| Compound | Space group | System | Method | Remark | Result |
|---|---|---|---|---|---|
| antipolar orthorhombic (Pbca) HfO2 with Ce on 12.5% of the cation sites | - | clamped to the polar phase's (001) plane at 0% biaxial strain, in its own lowest orientation, one quasi-random Hf28Ce4O64 cell | DFT (PBEsol) | not checked against measurements | shortest lattice parameter of the pseudocubic cell 5.071 Å; length of the middle pseudocubic axis 5.090 Å; largest pseudocubic lattice parameter 5.266 Å |
| clean (10-10) facet of AlN | - | ordered monolayer of the thiol C2H6S (R-SH → RS* + H*, R = ethyl, H* on a surface anion), 2.59 molecules/nm², 2 per cell | r2SCAN+rVV10 on rev-vdW-DF2 geometries | not checked against measurements | energy of reaction per attached molecule starting from the unfunctionalised substrate and the gas (negative if downhill) -3.30 eV |
| amorphous In-Ga-Zn oxide (In:Ga:Zn = 4:1:1) | - | In atom (bonded to 6 O at 2.09 to 2.45 Å), defect-free, quenched sample 5 | DFT (r2SCAN) | such values missed their lab check, which had only other elements; a learned potential made the glass | ¹¹⁵In quadrupole coupling C_Q (eQV_zz/h) -209 MHz; asymmetry parameter η of the electric field gradient tensor 0.43 |
| Al4Sb3As | P-43m, cubic | substitutional sodium on the aluminum site, ordered alloy, elemental reference states for all atomic chemical potentials | rev-vdW-DF2 with HSE06 band edges | not checked against measurements | defect formation energy with EF halfway between the VBM and CBM 1.81 eV; q minimizing the formation energy E_f(q) at EF = Eg/2 above the VBM -1 e |
| SiO2(101) (α-cristobalite, 4.9 single silanols/nm²) | - | band of the O-H stretch of hydrogen-bonded OH bonded to Si (one mode per cell) at the reacting site after the step O-Ru(C5H5)* + H2O + H2O → O-Ru(OH)* + CpH + H2O (earlier: RuCp2 binds at O-H and loses Cp as CpH), simulation cell of 1.6 nm² | r2SCAN+rVV10 | the product may have lower forms | average bond length for the stretching mode 0.986 Å; Cartesian harmonic force constant k coupling the two atoms along their bond 38.5 eV/Å²; H-bond contact distance between H and O 1.74 Å |
| V-doped Ge (Fd-3m, 3.12 at.% substitutional V, 1.4×10²¹ cm⁻³) | - | neutral dopants in a periodic supercell, undoped r2SCAN lattice parameters, without SOC, CBM taken at L | HSE06 on r2SCAN geometries | not checked against measurements | energy difference between the valence band edge and the Fermi level (Ev − EF) 0.279 eV; height of the conduction-band minimum (CBM) above the Fermi energy 1.304 eV |
| aqueous conversion of [RuO2(C4H4O6)(H2O)] (trigonal bipyramidal, triplet, ligand bound by 1 alcohol O and 1 carboxyl O, protonated at alcohol O and carboxyl O) to [RuO2(C4H4O6)(H2O)2] (octahedral, triplet, ligand bound by 1 alcohol O and 1 carboxyl O, protonated at alcohol O and carboxyl O) | - | balanced by liquid water; ligand, in any protonation state: L-tartrate | LC-ωPBE-D3(BJ)/SMD//B3LYP-D4 with no outer waters | not checked against measurements | standard-state Gibbs free energy change (25 °C) 26.2 kJ/mol |
| Fe_Zn at the 180° (21-30) domain wall in wurtzite ZnO | - | kinked IDB*, kink spacing 2½ cells, migrating by kink motion, charge state +1, one defect per 89 Å² of wall | HSE06 on r2SCAN+rVV10 geometries | not checked against measurements; uncorrected for its images' field, which can attract the wall | easier-direction activation barrier for a domain-wall step across the defect 0.482 eV; migration barrier for the domain-wall step through the defect, harder direction 0.483 eV; overall migration barrier of the domain wall past the defect in the easier direction 0.567 eV; overall activation energy for the domain wall to cross the defect, harder direction 0.568 eV |